Crystal; Symmetry; System; Functional; Remark; Result
Sr3TiAl2O9; P-3m1; -; SG4; -; electronic density of states near the Fermi level (within about 0.4 eV) 0.557 states/eV per atom
Ta4AlGe; I422; -; DFT-LDA; -; electronic density of states near the Fermi level (within about 0.4 eV) 0.619 states/eV per atom
Sn2PbTe3; P6322; -; HSE03; -; electronic density of states near the Fermi level (within about 0.4 eV) 0.133 states/eV per atom
Ta3Sn; Pm-3n; -; r2SCAN meta-GGA; -; "electronic density of states near the Fermi level (within about 0.4 eV) 0.958 states/eV per atom; highest Gamma-point phonon wavenumber of the calculated cell 200.6 cm-1"
BiGaIn₅P₅; Pmm2; -; TPSS; -; electronic density of states near the Fermi level (within about 0.4 eV) 0.074 states/eV per atom
Al₂GaInSb₄; C2/m; -; optB88-vdW; -; electronic density of states near the Fermi level (within about 0.4 eV) 0.533 states/eV per atom
Au₂Zn; C2/m; -; WC; -; electronic density of states near the Fermi level (within about 0.4 eV) 0.271 states/eV per atom
NiPt₃Ta₆; Amm2; -; r2SCAN meta-GGA; -; "electronic density of states near the Fermi level (within about 0.4 eV) 0.748 states/eV per atom; highest Gamma-point phonon wavenumber of the calculated cell 181.8 cm-1; alloy formation enthalpy from the I4/mmm parent compounds Ta₃Ni₂ and Ta₃Pt₂ 1.868 meV/atom"
ReSn₄; Fmmm; lattice fixed to that of MnSn₄; r2SCAN meta-GGA; -; "electronic density of states near the Fermi level (within about 0.4 eV) 0.425 states/eV per atom; highest Gamma-point phonon wavenumber of the calculated cell 188.2 cm-1"
GeRh₄SiTi₂; Cmmm; -; r2SCAN meta-GGA; -; "electronic density of states near the Fermi level (within about 0.4 eV) 0.468 states/eV per atom; highest Gamma-point phonon wavenumber of the calculated cell 360.6 cm-1"
CaMg₂O₄V; Cmmm; -; MS2; not the ground state; "electronic density of states near the Fermi level (within about 0.4 eV) 0.094 states/eV per atom; spin polarization near EF 97.91 %; largest on-site spin moment 2.570 μ_B"
ZrRh5; P2/m; -; DFT (PBEsol); -; electronic density of states near the Fermi level (within about 0.4 eV) 1.089 states/eV per atom